Formula & Space group & Functional & Result \\
\hline
C13H9BrOS & P21 & r²SCAN+rVV10 & Vzz(O) -16.8 ×10²¹ V/m²; O-site field-gradient asymmetry parameter 0.06; abs(CQ) for O 10.4 MHz; highest ν_NQR(O) 3.12 MHz; Vzz(S) 15.5 ×10²¹ V/m²; S-site field-gradient asymmetry parameter 0.31 \\
LaAuPb & P6₃/mmc & r²SCAN & heat of formation -0.8 eV per atom \\
Ag₂GeAsSe₄ & P1 & r²SCAN & color coordinate L* 72; CIELAB a* -2; CIE b* -1; CIE 1976 a,b chroma 2 \\
NbFe₂B & Cmcm & r²SCAN & largest spin magnetic moment in an atom-centered sphere 2.01 μB; altermagnetic stabilisation energy, min E_other − min EAM -44 meV per magnetic atom \\
Ba₃Rh₇Si₂ & R3̄m & r²SCAN & average volume per atom 19 Å3/atom \\
TlAsTeO₆ & P312 & r²SCAN & average Bader charge of Tl 0.88 e; average Bader charge of As 2.83 e; average Bader charge of Te 3.39 e; average Bader charge of O -1.18 e \\
YHfRu₂ & P4/mmm & r²SCAN & reflectivity (450 nm) 39 %; reflectivity (550 nm) 46 %; reflectivity (633 nm) 51 %; reflectivity (650 nm) 52 % \\
Mg₂Pt₉Ge & P4/mmm & HSE06 & computed band gap Eg 0.0 eV \\